Relaxed structures from a DFT study of these cases:
- an O vacancy with added 2 H near the interface of amorphous HfO2 on amorphous SiO2
- an O vacancy near the interface of amorphous HfO2 on amorphous SiO2

They can include metastable forms and reference structures, such as a clean host or a free molecule. Learned potentials proposed many of the starting structures, and made any amorphous part.

A periodic cell (H2Hf40O149Si35, charge +4), relaxed in r2SCAN:
226
Lattice="11 0 0 0 11 0 0 0 24.3671" pbc="T T T"
O 7.02 3.694 0.078
Si 7.959 2.36 0.178
Hf 7.999 7.325 0.192
Hf 3.261 10.834 0.151
O 0.647 8.802 0.449
O 1.246 3.22 0.545
O 6.983 1.237 0.888
Hf 4.242 7.679 0.857
O 9.299 2.773 1.034
O 1.568 0.344 1.116
Hf 10.598 4.604 1.143
O 6.176 8.034 1.207
O 8.719 5.775 1.435
O 8.955 8.691 1.439
Hf 10.781 10.433 1.386
Hf 7.237 10.08 1.509
O 3.92 0.93 1.79
O 3.318 9.284 1.854
O 8.966 0.14 2.029
Hf 2.149 2.091 2.115
O 0.646 5.857 2.285
O 3.443 6.726 2.443
O 4.145 3.395 2.524
Hf 5.622 1.972 2.666
O 0.152 1.365 2.882
O 7.362 3.005 2.928
O 5.775 10.811 2.897
O 0.206 9.124 2.964
Hf 9.235 1.892 3.116
O 9.817 4.114 3.211
Hf 7.904 4.956 3.175
Hf 1.643 7.634 3.228
O 1.476 3.443 3.438
O 7.528 9.205 3.364
Hf 9.329 8.329 3.458
Hf 3.695 10.445 3.478
Hf 4.038 5.121 3.644
O 5.999 5.54 3.586
O 2.521 0.99 3.913
Hf 0.392 4.989 4.345
O 8.34 6.685 4.28
O 8.187 0.643 4.41
O 10.93 7.113 4.431
O 2.769 8.757 4.474
O 5.411 1.695 4.624
O 2.213 5.98 4.58
Hf 6.638 10.209 4.867
Hf 1.146 1.996 5.043
O 10.03 2.358 5.179
O 4.645 10.23 5.221
O 3.941 3.915 5.311
O 7.644 4.436 5.401
O 9.338 9.107 5.367
O 4.524 6.335 5.548
O 6.17 8.253 5.463
Hf 6.598 6.298 5.618
O 0.316 0.19 5.728
O 1.328 3.896 5.846
O 10.2 5.296 6.048
Hf 9.234 0.341 6.108
Hf 4.161 8.406 6.127
Hf 4.532 2.249 6.331
Hf 9.899 7.319 6.259
Hf 9.059 3.644 6.545
O 2.506 1.655 6.612
Hf 2.823 5.189 6.563
O 7.329 10.675 6.724
O 8.083 6.792 7.041
O 8.45 1.844 7.204
O 0.529 8.079 7.157
Hf 0.86 10.119 7.277
O 2.808 9.722 7.39
O 3.27 7.038 7.494
O 4.943 0.609 7.551
O 5.998 2.924 7.616
O 9.856 10.363 7.841
O 3.497 3.73 7.941
O 5.136 8.815 7.904
O 1.317 5.558 8.003
O 0.094 3.051 8.051
O 5.879 5.797 8.122
Hf 6.832 1.01 8.236
Hf 1.925 2.284 8.472
O 8.873 4.279 8.485
O 0.98 0.495 8.757
Hf 1.757 7.459 8.78
Hf 7.851 6.058 8.942
Hf 4.06 10.379 8.933
Hf 5.182 4.054 9.243
Hf 10.894 4.677 9.18
O 9.864 6.565 9.208
Hf 4.969 7.408 9.305
O 3.4 1.33 9.539
O 0.507 8.98 9.637
O 6.174 10.499 9.609
O 8.507 1.126 9.717
O 3.262 8.521 9.712
O 7.006 7.648 9.803
Hf 10.206 10.86 9.799
O 3.87 5.819 9.934
O 6.034 2.236 10.097
O 6.954 4.648 10.208
O 1.49 3.59 10.286
O 1.141 6.295 10.465
Hf 8.051 2.932 10.589
O 9.163 9.319 10.725
O 9.928 3.743 10.908
Hf 10.489 7.683 10.874
Hf 7.142 9.39 10.914
O 4.047 3.686 11.075
O 10.93 0.942 11.292
O 5.212 8.365 11.329
O 3.994 10.638 11.278
Hf 4.303 1.715 11.383
Hf 2.666 5.137 11.411
Hf 0.393 2.721 11.819
O 9.009 6.597 11.8
Si 4.222 9.334 12.171
O 7.939 2.344 12.436
O 7.305 10.73 12.397
O 2.508 1.83 12.482
O 0.438 7.721 12.618
O 1.212 4.387 12.945
O 2.876 8.819 12.935
O 5.481 1.573 12.971
O 3.639 6.101 12.972
O 7.275 8.073 12.977
Si 7.033 1.167 13.085
Si 8.443 6.921 13.241
O 5.144 9.663 13.526
Si 1.843 1.375 13.877
O 1.413 10.823 13.911
O 0.517 2.297 13.951
O 7.765 5.681 14.032
Si 0.102 7.343 14.141
Si 6.341 8.789 14.075
Si 2.027 9.377 14.171
O 9.494 7.599 14.282
O 9.749 3.988 14.422
Si 0.402 4.268 14.441
Si 4.31 6.064 14.381
O 7.446 1.023 14.677
O 5.083 4.677 14.664
O 0.475 5.905 14.716
O 5.513 7.392 14.758
O 1.008 8.437 14.969
O 2.897 1.529 15.143
Si 8.51 4.745 15.132
O 7.183 9.441 15.281
O 3.169 9.684 15.429
O 3.418 6.381 15.719
H 5.491 7.504 15.749
Si 7.799 10.902 15.731
O 0.998 3.802 15.934
O 7.28 3.915 15.868
Si 5.687 4.029 16.024
O 9.356 10.945 16.197
O 5.098 2.526 16.305
O 9.168 5.596 16.34
Si 3.626 1.98 16.461
Si 3.14 9.952 16.936
O 0.54 1.302 16.968
O 7.022 0.187 17.158
Si 1.055 2.862 17.223
O 4.977 4.905 17.242
Si 4.021 6.218 17.217
O 3.911 0.364 17.343
Si 10.118 0.662 17.436
O 5.072 7.503 17.411
O 2.674 2.684 17.528
Si 8.83 5.781 17.889
O 7.332 6.366 17.994
O 9.257 1.846 18.147
O 2.571 9.126 18.087
H 4.42 0.428 18.217
O 2.917 6.476 18.364
O 0.281 3.401 18.542
O 9.88 6.801 18.536
Si 6.294 7.414 18.542
O 6.941 8.889 18.461
Si 6.953 10.453 18.55
O 10.335 10.539 18.602
O 8.803 4.375 18.658
Si 9.739 3.139 19.041
Si 2.486 7.827 19.176
O 5.739 0.192 19.383
O 0.988 7.803 19.633
O 8.037 10.792 19.846
Si 10.467 7.329 19.933
O 5.761 7.063 20
Si 9.723 10.261 20.074
O 3.538 8.324 20.274
O 9.648 8.692 20.338
O 9.535 2.887 20.627
Si 6.69 0.621 20.686
O 7.055 2.141 20.734
O 10.39 6.202 21.069
Si 4.653 7.478 21.137
O 10.342 0.135 21.233
Si 8.242 2.906 21.615
O 3.868 6.184 21.637
O 7.662 4.354 21.965
O 6.279 10.875 21.982
O 5.386 8.434 22.214
O 0.784 1.911 22.571
O 0.967 7.494 22.564
Si 0.164 0.4 22.656
O 2.489 4.102 22.722
Si 10.615 6.552 22.671
O 1.407 10.276 22.708
O 5.104 4.202 22.752
Si 3.764 5.115 22.889
O 8.413 2.046 22.977
Si 6.097 9.646 23.044
Si 6.597 4.642 23.191
O 9.352 7.391 23.153
Si 1.899 2.758 23.433
Si 1.445 8.754 23.447
O 6.679 6.178 23.579
O 3.085 1.691 23.741
O 10.767 5.282 23.66
O 3.054 8.757 23.753
O 7.49 9.32 23.757
O 10.245 0.11 23.91
O 3.78 6.012 24.216
O 5.205 10.208 24.263

A periodic cell (H2Hf40O149Si35, charge +4), relaxed in r2SCAN:
226
Lattice="11 0 0 0 11 0 0 0 24.3671" pbc="T T T"
O 6.989 3.706 0.035
Hf 3.277 10.845 0.148
Si 7.953 2.389 0.171
Hf 7.995 7.323 0.213
O 1.251 3.235 0.542
O 0.666 8.803 0.463
O 6.987 1.257 0.881
Hf 4.244 7.678 0.874
O 9.283 2.801 1.044
O 1.576 0.35 1.108
Hf 10.599 4.601 1.163
O 6.171 8.032 1.224
Hf 10.789 10.441 1.393
O 8.712 5.772 1.451
O 8.961 8.692 1.451
Hf 7.246 10.086 1.515
O 3.925 0.937 1.791
O 3.342 9.302 1.844
O 8.967 0.147 2.02
Hf 2.152 2.096 2.11
O 0.643 5.86 2.3
O 3.433 6.727 2.449
O 4.141 3.4 2.528
Hf 5.621 1.977 2.667
O 0.145 1.359 2.866
O 7.358 3.011 2.933
O 5.782 10.817 2.894
O 0.206 9.128 2.972
Hf 9.232 1.895 3.119
O 9.815 4.115 3.226
Hf 7.902 4.957 3.196
Hf 1.633 7.63 3.241
O 1.466 3.44 3.436
O 7.531 9.206 3.367
Hf 9.33 8.328 3.47
Hf 3.699 10.451 3.478
O 5.997 5.543 3.595
Hf 4.038 5.123 3.653
O 2.517 0.991 3.907
O 8.341 6.687 4.3
O 8.187 0.641 4.409
Hf 0.391 4.987 4.359
O 10.927 7.112 4.443
O 2.772 8.76 4.468
O 5.405 1.693 4.623
O 2.212 5.978 4.59
Hf 6.638 10.207 4.87
Hf 1.147 1.992 5.046
O 10.031 2.354 5.181
O 4.646 10.229 5.221
O 3.941 3.911 5.313
O 7.643 4.434 5.411
O 9.336 9.106 5.376
O 6.168 8.251 5.466
O 4.522 6.332 5.556
Hf 6.594 6.297 5.636
O 0.317 0.185 5.725
O 1.33 3.89 5.848
Hf 9.235 0.337 6.109
O 10.197 5.293 6.059
Hf 4.158 8.407 6.131
Hf 4.53 2.243 6.336
Hf 9.891 7.314 6.274
O 2.505 1.649 6.612
Hf 9.058 3.636 6.554
Hf 2.826 5.182 6.571
O 7.328 10.671 6.725
O 8.075 6.791 7.056
O 8.449 1.837 7.207
O 0.532 8.072 7.155
Hf 0.862 10.112 7.273
O 2.811 9.722 7.382
O 3.267 7.034 7.497
O 4.94 0.602 7.553
O 5.999 2.915 7.619
O 9.858 10.355 7.836
O 3.5 3.716 7.941
O 5.133 8.807 7.908
O 0.095 3.04 8.047
O 1.318 5.543 8.002
O 5.879 5.786 8.127
Hf 6.828 1.004 8.241
Hf 1.927 2.271 8.479
O 8.868 4.268 8.494
O 0.982 0.482 8.758
Hf 1.749 7.444 8.781
Hf 4.054 10.373 8.939
Hf 7.846 6.049 8.958
Hf 10.893 4.661 9.183
O 9.867 6.557 9.182
Hf 5.182 4.04 9.25
Hf 4.956 7.399 9.308
O 3.404 1.321 9.547
O 0.497 8.967 9.634
O 6.159 10.496 9.618
O 8.504 1.112 9.718
O 3.249 8.515 9.708
O 6.989 7.64 9.808
Hf 10.201 10.843 9.797
O 3.861 5.803 9.927
O 6.037 2.224 10.1
O 6.952 4.635 10.217
O 1.492 3.569 10.283
O 1.13 6.274 10.457
Hf 8.056 2.918 10.595
O 9.148 9.306 10.715
O 9.937 3.717 10.907
Hf 10.471 7.669 10.855
Hf 7.128 9.38 10.919
O 4.05 3.671 11.077
O 10.926 0.91 11.296
O 5.192 8.361 11.334
O 3.978 10.629 11.297
Hf 4.312 1.7 11.398
Hf 2.659 5.117 11.406
Hf 0.403 2.685 11.826
O 8.971 6.58 11.756
Si 4.207 9.325 12.191
O 7.954 2.318 12.438
O 7.302 10.703 12.417
O 2.502 1.82 12.473
O 0.419 7.69 12.592
O 1.202 4.38 12.938
O 3.661 6.085 12.944
O 5.5 1.558 12.982
O 7.251 8.062 12.957
O 2.861 8.802 12.956
Si 7.052 1.147 13.103
Si 8.408 6.896 13.201
O 5.128 9.652 13.548
Si 1.885 1.407 13.908
O 0.516 2.28 13.943
O 7.738 5.655 13.994
O 1.512 10.837 14.024
Si 0.065 7.334 14.112
Si 6.347 8.789 14.076
O 9.457 7.574 14.241
Si 2.035 9.346 14.213
O 9.731 3.989 14.404
Si 0.383 4.27 14.428
Si 4.33 6.039 14.353
O 7.502 1.003 14.686
O 5.08 4.649 14.657
O 0.456 5.907 14.703
O 5.53 7.375 14.748
O 0.924 8.454 14.945
O 2.931 1.668 15.13
Si 8.485 4.739 15.112
O 7.203 9.43 15.279
O 3.141 9.462 15.533
O 3.418 6.377 15.674
H 5.467 7.516 15.729
Si 7.81 10.886 15.762
O 0.946 3.809 15.924
O 7.27 3.912 15.863
Si 5.671 3.996 16.027
O 5.117 2.507 16.35
O 9.131 5.613 16.318
O 9.37 10.902 16.268
Si 3.646 1.93 16.534
Si 3 10.119 16.915
O 0.598 1.289 16.971
O 7.019 0.178 17.169
Si 1.09 2.883 17.211
O 4.965 4.917 17.228
Si 4.018 6.224 17.166
O 3.74 0.422 17.312
O 5.043 7.512 17.422
Si 10.189 0.632 17.459
O 2.69 2.776 17.513
Si 8.798 5.738 17.873
O 7.31 6.338 18.013
O 2.153 9.309 18.08
O 9.338 1.765 18.24
O 2.844 6.524 18.257
H 1.249 9.684 18.331
O 0.3 3.413 18.526
Si 6.283 7.414 18.534
O 6.95 8.877 18.458
O 8.794 4.308 18.601
O 9.855 6.739 18.558
Si 6.933 10.448 18.564
O 10.553 10.477 18.612
Si 9.78 3.13 19.053
Si 2.431 7.759 19.194
O 5.817 0.156 19.494
O 0.949 7.763 19.661
O 8.145 10.78 19.791
O 5.739 7.06 19.991
Si 10.412 7.279 19.957
O 3.539 8.369 20.148
Si 9.774 10.246 20.061
O 9.651 8.677 20.325
Si 6.811 0.626 20.698
O 7.179 2.148 20.707
O 9.619 2.958 20.652
O 10.371 6.178 21.108
Si 4.645 7.543 21.103
O 10.398 0.117 21.219
Si 8.308 2.945 21.619
O 3.804 6.292 21.634
O 7.691 4.385 21.948
O 5.383 8.549 22.122
O 6.485 10.936 22.051
O 0.808 1.916 22.573
O 0.965 7.507 22.566
Si 0.194 0.403 22.66
O 2.496 4.128 22.712
O 5.11 4.28 22.653
Si 10.617 6.562 22.705
O 1.441 10.281 22.721
Si 3.759 5.162 22.858
O 8.469 2.095 22.986
Si 6.136 9.687 23.031
Si 6.6 4.674 23.148
O 9.357 7.405 23.177
Si 1.915 2.778 23.433
Si 1.463 8.755 23.461
O 6.683 6.208 23.551
O 10.776 5.293 23.687
O 3.101 1.718 23.755
O 3.073 8.749 23.754
O 7.49 9.291 23.784
O 10.262 0.102 23.902
O 3.796 6.019 24.208
O 5.218 10.242 24.231

A periodic cell (H2Hf40O149Si35, charge +4), relaxed in r2SCAN:
226
Lattice="11 0 0 0 11 0 0 0 24.3671" pbc="T T T"
Si 7.94 2.426 0.124
Hf 7.997 7.361 0.196
Hf 3.249 10.882 0.15
O 0.586 8.847 0.396
O 1.275 3.274 0.565
O 6.963 1.288 0.803
Hf 4.239 7.724 0.882
O 9.271 2.837 0.99
O 1.547 0.366 1.065
Hf 10.591 4.643 1.135
O 6.177 8.067 1.222
O 8.944 8.755 1.406
Hf 10.742 10.471 1.376
O 8.717 5.824 1.453
Hf 7.213 10.114 1.495
O 3.894 0.956 1.802
O 3.297 9.313 1.865
O 8.918 0.191 1.998
Hf 2.101 2.083 2.135
O 0.663 5.857 2.283
O 3.46 6.744 2.453
O 4.149 3.429 2.553
Hf 5.606 2.005 2.678
O 0.116 1.345 2.796
O 7.354 3.027 2.913
O 0.202 9.133 2.927
O 5.78 10.838 2.88
Hf 9.223 1.916 3.111
O 9.824 4.122 3.198
Hf 7.916 4.978 3.212
Hf 1.652 7.649 3.241
O 7.532 9.222 3.342
Hf 9.329 8.338 3.438
O 1.45 3.408 3.479
Hf 3.697 10.461 3.496
O 6.02 5.558 3.627
Hf 4.058 5.144 3.686
O 2.483 0.974 3.922
Hf 0.409 4.991 4.35
O 8.367 6.702 4.307
O 8.2 0.659 4.409
O 10.947 7.126 4.409
O 2.768 8.772 4.483
O 5.385 1.699 4.622
O 2.227 5.979 4.587
Hf 6.656 10.204 4.871
Hf 1.173 2.003 5.111
O 10.063 2.362 5.174
O 4.665 10.22 5.221
O 3.948 3.91 5.337
O 9.351 9.123 5.332
O 7.683 4.441 5.416
O 6.192 8.242 5.465
O 4.54 6.328 5.577
O 0.339 0.186 5.744
Hf 6.612 6.293 5.682
O 1.335 3.914 5.875
O 10.221 5.308 6.035
Hf 9.255 0.334 6.109
Hf 4.171 8.397 6.145
Hf 9.913 7.329 6.233
Hf 4.547 2.24 6.368
Hf 9.103 3.638 6.568
Hf 2.828 5.165 6.609
O 2.521 1.656 6.651
O 7.349 10.667 6.718
O 8.132 6.803 7.069
O 8.478 1.835 7.208
O 0.532 8.05 7.171
Hf 0.881 10.094 7.288
O 2.835 9.713 7.399
O 3.244 7.03 7.482
O 4.969 0.591 7.572
O 6.032 2.903 7.622
O 9.868 10.331 7.831
O 5.163 8.77 7.904
O 3.526 3.696 7.966
O 0.128 3.037 8.079
O 1.343 5.517 8.089
O 5.926 5.778 8.104
Hf 6.862 0.988 8.266
Hf 1.939 2.25 8.541
O 8.923 4.27 8.494
O 0.982 0.469 8.754
Hf 1.768 7.434 8.816
Hf 7.905 6.045 8.962
Hf 4.101 10.337 8.959
Hf 5.233 4.013 9.259
Hf 10.911 4.63 9.267
O 9.894 6.516 9.336
Hf 5.016 7.371 9.321
O 3.415 1.26 9.564
O 6.202 10.45 9.625
O 8.535 1.118 9.727
O 3.299 8.478 9.713
O 0.533 8.954 9.653
O 7.051 7.617 9.815
Hf 10.204 10.823 9.802
O 3.917 5.775 9.939
O 6.072 2.196 10.099
O 6.998 4.623 10.216
O 1.503 3.542 10.357
Hf 8.075 2.9 10.649
O 1.196 6.303 10.554
O 9.188 9.276 10.743
O 4.088 3.618 11.039
O 9.951 3.678 10.966
Hf 10.557 7.683 10.964
Hf 7.167 9.354 10.977
O 10.96 0.898 11.261
O 5.26 8.292 11.318
O 4.005 10.561 11.312
Hf 4.302 1.652 11.413
Hf 2.711 5.071 11.397
Hf 0.408 2.628 11.944
O 9.121 6.61 11.932
Si 4.281 9.248 12.191
O 7.395 10.801 12.31
O 2.539 1.826 12.513
O 7.939 2.385 12.522
O 0.465 7.85 12.748
O 5.493 1.55 12.983
O 3.647 5.909 12.972
O 3.012 8.605 12.986
Si 7.046 1.154 13.097
O 1.129 4.359 13.056
O 7.338 8.093 13.057
Si 8.496 6.956 13.34
O 5.261 9.631 13.476
Si 1.902 1.245 13.902
O 0.491 2.002 13.929
O 1.677 10.655 13.856
O 7.816 5.66 14.047
Si 6.246 8.585 14.17
Si 4.426 5.996 14.332
Si 0.127 7.472 14.26
Si 2.289 9.257 14.271
O 9.515 7.662 14.414
Si 0.419 4.438 14.535
O 9.813 4.003 14.627
O 5.453 7.231 14.629
O 7.392 0.924 14.696
O 5.058 4.532 14.681
O 0.488 6.027 14.857
O 1.145 8.455 15.139
O 2.917 1.437 15.172
Si 8.477 4.731 15.191
O 7.067 9.331 15.381
O 3.467 9.411 15.436
O 3.365 6.229 15.659
Si 7.715 10.787 15.737
O 1.169 3.82 15.886
O 7.261 3.821 15.872
Si 5.652 3.795 15.98
O 9.271 10.858 16.22
O 5.062 2.337 16.377
O 8.986 5.689 16.399
Si 3.625 1.607 16.579
O 0.398 1.354 16.844
H 1.717 8.664 16.926
Si 3.82 9.543 16.958
Si 1.055 2.822 17.149
Si 3.702 5.686 17.086
O 6.991 0.15 17.208
O 4.913 4.7 17.25
O 3.955 0.122 17.36
Si 10.025 0.711 17.373
O 2.627 2.482 17.548
O 4.944 8.521 17.556
O 2.378 8.834 17.666
O 6.929 6.519 17.778
Si 8.453 5.883 17.887
O 9.139 1.898 18.075
O 2.975 6.327 18.329
O 0.154 3.491 18.354
Si 6.131 7.733 18.452
O 8.561 4.437 18.609
Si 7.106 10.478 18.61
O 10.295 10.639 18.594
O 9.353 6.94 18.687
O 7.207 8.919 18.709
Si 9.619 3.243 18.9
H 5.045 0.555 19.049
Si 2.33 7.7 18.994
O 0.799 7.535 19.254
O 5.838 0.2 19.502
O 5.518 7.226 19.831
Si 10.309 7.338 19.908
O 8.09 10.919 19.944
O 3.264 8.357 20.105
Si 9.823 10.37 20.106
O 9.815 8.814 20.416
O 9.521 3.015 20.511
O 7.052 2.281 20.708
Si 6.839 0.746 20.832
Si 4.465 7.623 21.021
O 10.352 6.237 21.062
O 10.411 0.29 21.227
Si 8.281 3.061 21.562
O 3.76 6.321 21.601
O 7.695 4.5 21.918
O 5.248 8.643 22.007
O 6.303 0.014 22.074
O 0.951 7.576 22.495
O 0.811 2.002 22.598
O 5.111 4.343 22.615
Si 0.198 0.494 22.682
O 2.507 4.173 22.724
Si 10.616 6.609 22.661
O 1.424 10.351 22.706
Si 3.757 5.219 22.844
O 8.43 2.154 22.898
Si 6.045 9.677 23.009
Si 6.592 4.748 23.127
O 9.345 7.427 23.149
Si 1.427 8.812 23.426
Si 1.939 2.829 23.457
O 6.654 6.277 23.54
O 3.118 1.746 23.733
O 10.793 5.346 23.653
O 7.436 9.289 23.678
O 3.03 8.794 23.757
O 10.231 0.184 23.891
O 3.806 6.084 24.185
O 5.179 10.19 24.262
O 6.995 3.759 24.354

A periodic cell (H2Hf40O149Si35, charge +4), relaxed in r2SCAN:
226
Lattice="11 0 0 0 11 0 0 0 24.3671" pbc="T T T"
Si 7.972 2.361 0.129
Hf 3.34 10.862 0.163
Hf 7.876 7.226 0.356
O 0.63 8.813 0.397
O 1.242 3.222 0.526
O 6.999 1.228 0.815
Hf 4.2 7.664 0.853
O 1.594 0.336 1.023
O 9.292 2.766 1.01
Hf 10.562 4.579 1.17
O 6.163 7.913 1.211
O 8.94 8.653 1.4
Hf 10.805 10.452 1.373
O 8.669 5.741 1.515
Hf 7.26 10.102 1.49
O 3.931 0.943 1.789
O 3.363 9.309 1.838
O 8.959 0.121 1.989
Hf 2.124 2.073 2.112
O 0.631 5.825 2.264
O 3.418 6.719 2.425
O 4.134 3.402 2.526
Hf 5.614 1.984 2.688
O 0.135 1.297 2.77
O 7.373 2.975 2.934
O 0.202 9.111 2.918
O 5.804 10.816 2.873
Hf 9.234 1.867 3.113
O 9.829 4.07 3.197
Hf 1.632 7.623 3.246
Hf 7.902 4.917 3.337
O 7.511 9.157 3.307
O 1.439 3.39 3.436
Hf 9.328 8.308 3.442
Hf 3.716 10.443 3.487
O 6.003 5.51 3.644
Hf 4.039 5.116 3.67
O 2.488 0.953 3.889
Hf 0.394 4.967 4.344
O 8.374 6.685 4.336
O 8.192 0.604 4.376
O 10.935 7.107 4.398
O 2.771 8.761 4.446
O 5.346 1.695 4.607
O 2.204 5.963 4.563
Hf 6.666 10.137 4.864
Hf 1.161 1.961 5.079
O 10.051 2.313 5.151
O 4.679 10.197 5.205
O 3.915 3.9 5.302
O 9.312 9.113 5.319
O 7.7 4.424 5.445
O 6.174 8.195 5.468
O 4.497 6.315 5.56
O 0.325 0.152 5.737
O 1.316 3.884 5.834
Hf 6.566 6.253 5.755
O 10.211 5.298 6.03
Hf 9.236 0.307 6.092
Hf 4.147 8.39 6.138
Hf 9.882 7.307 6.233
Hf 4.507 2.24 6.357
O 2.487 1.652 6.627
Hf 9.151 3.599 6.616
Hf 2.801 5.168 6.583
O 7.32 10.655 6.7
O 8.104 6.821 7.07
O 0.518 8.039 7.127
O 8.441 1.819 7.17
Hf 0.845 10.077 7.311
O 2.804 9.73 7.365
O 4.937 0.59 7.533
O 3.214 7.034 7.455
O 5.991 2.913 7.591
O 9.819 10.326 7.811
O 3.49 3.703 7.921
O 5.126 8.781 7.887
O 0.04 3.071 7.994
O 1.314 5.511 8.03
O 5.908 5.803 8.03
Hf 6.818 0.999 8.236
Hf 1.881 2.274 8.512
O 8.848 4.268 8.505
O 0.913 0.514 8.732
Hf 1.74 7.423 8.788
Hf 4.064 10.359 8.937
Hf 7.861 6.076 8.963
Hf 5.176 4.038 9.228
Hf 10.872 4.658 9.23
O 9.868 6.539 9.228
Hf 4.966 7.397 9.32
O 3.371 1.293 9.501
O 0.503 8.973 9.569
O 6.153 10.484 9.596
O 8.488 1.165 9.688
O 3.252 8.498 9.678
O 7 7.649 9.789
Hf 10.135 10.878 9.775
O 3.866 5.797 9.886
O 6.022 2.232 10.059
O 6.918 4.672 10.195
O 1.439 3.544 10.276
O 1.132 6.288 10.485
Hf 8.017 2.956 10.603
O 9.142 9.316 10.685
O 9.898 3.728 10.917
Hf 10.49 7.713 10.874
O 4.035 3.653 10.991
Hf 7.126 9.391 10.963
O 10.902 0.918 11.24
O 5.204 8.35 11.287
O 3.947 10.606 11.261
Hf 4.261 1.689 11.372
Hf 2.655 5.096 11.398
O 9.018 6.656 11.814
Hf 0.341 2.666 11.89
Si 4.237 9.313 12.17
O 7.361 10.87 12.248
O 2.483 1.897 12.424
O 7.886 2.445 12.47
O 0.416 7.845 12.607
O 5.449 1.586 12.935
O 3.567 5.989 12.916
O 1.127 4.384 12.961
O 7.303 8.191 12.964
O 2.962 8.68 12.953
Si 7.008 1.21 13.061
Si 8.434 7.021 13.244
O 5.216 9.721 13.442
Si 1.869 1.345 13.832
O 1.634 10.763 13.773
O 0.443 2.071 13.865
O 7.767 5.771 14.019
Si 0.078 7.503 14.137
Si 6.217 8.662 14.111
Si 2.164 9.332 14.186
Si 4.338 6.102 14.302
O 9.474 7.721 14.287
O 9.739 4.067 14.363
Si 0.351 4.473 14.428
O 5.428 7.314 14.492
O 7.387 0.974 14.646
O 5.035 4.655 14.587
O 0.45 6.06 14.711
O 1.014 8.538 14.976
O 2.902 1.596 15.072
Si 8.469 4.782 15.091
O 7.078 9.383 15.302
O 3.283 9.579 15.421
O 3.378 6.392 15.62
Si 7.712 10.833 15.687
O 0.952 3.833 15.817
O 7.247 3.938 15.798
Si 5.633 4.047 15.955
O 9.265 10.901 16.186
O 5.074 2.552 16.309
O 9.163 5.589 16.32
Si 3.627 1.899 16.455
O 0.461 1.341 16.848
Si 3.213 10.012 16.902
Si 1.039 2.882 17.099
Si 4.012 6.29 17.095
O 6.958 0.159 17.152
O 4.982 4.981 17.164
O 3.855 0.414 17.273
Si 10.078 0.677 17.352
O 2.626 2.7 17.437
O 5.002 7.571 17.469
Si 8.795 5.787 17.856
O 7.313 6.387 17.954
O 2.533 9.171 18.01
O 9.217 1.833 18.122
O 2.861 6.491 18.236
O 0.246 3.432 18.416
O 9.846 6.808 18.524
Si 6.226 7.373 18.52
Si 6.983 10.396 18.509
O 10.342 10.556 18.539
O 8.768 4.385 18.643
O 6.912 8.855 18.588
H 5.059 0.693 19.048
Si 9.736 3.153 18.956
Si 2.49 7.856 19.037
O 5.79 0.193 19.46
O 1.008 7.798 19.597
O 8.048 10.783 19.815
Si 10.495 7.342 19.878
O 5.763 6.972 20.003
Si 9.787 10.281 20.014
O 3.549 8.312 20.168
O 9.704 8.721 20.348
O 9.599 2.909 20.564
O 7.123 2.145 20.717
Si 6.863 0.616 20.761
O 10.371 6.251 21.064
Si 4.62 7.459 21.059
O 10.316 0.178 21.197
Si 8.331 2.938 21.568
O 3.798 6.209 21.618
O 7.707 4.37 21.888
O 6.388 10.836 22.003
O 5.351 8.439 22.139
Si 0.164 0.396 22.623
O 0.796 1.901 22.572
Si 10.669 6.561 22.639
O 1.002 7.488 22.562
O 1.375 10.248 22.606
O 2.489 4.105 22.718
O 5.12 4.237 22.663
Si 3.764 5.124 22.845
O 8.48 2.07 22.929
H 9.283 8.418 22.863
Si 6.119 9.563 23.015
Si 6.623 4.64 23.096
O 9.39 7.503 23.161
Si 1.916 2.749 23.427
Si 1.465 8.787 23.419
O 6.76 6.18 23.461
O 3.123 1.697 23.707
O 10.616 5.348 23.673
O 3.064 8.79 23.745
O 7.512 9.186 23.707
O 10.231 0.062 23.861
O 3.811 6.006 24.186
O 5.273 10.14 24.262
O 7.03 3.691 24.352
